Calculated properties

According to r²SCAN, Zr₇Cr intermetallic (Cmmm) has an average volume per atom of 21.7 Å³/atom.